Formula & Symmetry & Case & Functional & Lattice constant a [Å] & Lattice constant c [Å] & Mean distance from the doped site to its 12 nearest neighbours [Å] & Change in volume per atom [%] \\
\hline
ordered Hf0.5Zr0.5Ir3 & P4/mmm & Ti_Zr defect, 1-in-4 replacement & r2SCAN & 5.565 & 3.939 & 2.742 & -0.942 \\